DFT results

Compound & Space group & Case & Method & Remark & Result \\
\hline
ordered SnS0.25Se0.25Te0.5 & P2/m & neutral S antisite on the Te site (S_Te) (site 1 of 2), -1.5% biaxial strain in the (001) plane of the ordered structure, 32-atom supercell & r²SCAN & - & theoretical E$_{LUMO}$ − E$_{HOMO}$ 0.000 eV \\
rhombohedral BTO & - & In atom occupying a Ti lattice site ($\mathrm{In_{Ti}}$), 25% In substitution & GGA-PBEsol & doubtful & net spin magnetization integrated over the cell 0.250 μB; highest spin magnetic moment among all atomic sites 0.022 μB \\
W$_3$MoSi$_8$ & Cmmm & - & MACE-MPA-0 (machine-learned potential) & - & bulk modulus B 294 GPa \\
Ta$_2$WN$_3$ & - & (10$\bar{1}$0) slab, around 9 Å in thickness, indices relative to the ordered structure's axes & GGA-PBEsol & - & density of electronic states g(E) within roughly 0.2 eV on either side of the Fermi level 0.444 states/eV per atom \\
Fe$_4$HfMnO$_8$ & F$\bar{4}$3m & - & LDA & not the ground state & theoretical band gap 0.00 eV \\
Ge4Si3C & P3m1 & (11-20) surface, 5.6 Å film & r²SCAN & - & density of electronic states g(E) within roughly 0.2 eV on either side of the Fermi level 0.225 states/eV per atom \\
CoPt2NiSi2 & R3m & (11-20) surface, 3.9 Å film & LDA & - & density of electronic states g(E) within roughly 0.2 eV on either side of the Fermi level 0.804 states/eV per atom \\
Cu$_2$ZnO$_4$ & Fddd & neutral Zn-on-Cu antisite defect ($\mathrm{Zn_{Cu}}$), supercell size: 28 atoms & GGA-PBE & - & mean radial shift ⟨Δr⟩ of the defect's first neighbours (negative if inward) 0.093 Å; maximum host-atom displacement Δr$_{max}$ 0.130 Å \\
alpha-lead monoxide & P4/nmm & 2D sheet, 3 ML & r²SCAN+rVV10 & - & electron affinity 2.41 eV \\
Mo$_2$AsP & Pmn2$_1$ & (100) surface plane, thickness t = 8.3 Å & GGA-PBE & - & workfunction 4.38 eV \\
Sc4InN5 & R-3m & neutral O interstitial, 30-atom cell & HSEsol & - & theoretical maximum bandgap in the neighbourhood of the Fermi energy 1.776 eV; theoretical E$_{LUMO}$ − E$_{HOMO}$ 1.776 eV \\
chromium tetraboride & Immm & (110) surface plane, thickness t = 9.7 Å & GGA-PBEsol & doubtful & E$_{surf}$ 2.65 J/m2 \\
scandium trifluoride & R$\bar{3}$c & - & r²SCAN & - & maximum zone-centre phonon frequency ω$_{max}$ of the modelled cell 642.8 cm⁻¹ \\
alpha-titanium sesquioxide & - & (0001) surface plane, thickness t = 9.3 Å & SevenNet-l3i5 (machine-learned potential) & - & E$_{surf}$ 1.27 J/m2 \\
InSbSeTe$_2$ & R3m & 2D sheet, thickness 1 layer & rev-vdW-DF2 & - & ⟨d$_{NN}$⟩ 2.945 Å; thickness t measured between outermost atomic centres 6.854 Å; a-axis length 4.200 Å \\
Cd$_3$S$_2$Se & P3m1 & - & GGA-PBE & - & a-axis length 4.244 Å; c-axis lattice parameter 10.41 Å; crystal density 4.912 g/cm^3; ⟨d$_{NN}$⟩ 2.579 Å; minimum nearest-neighbour distance 2.558 Å \\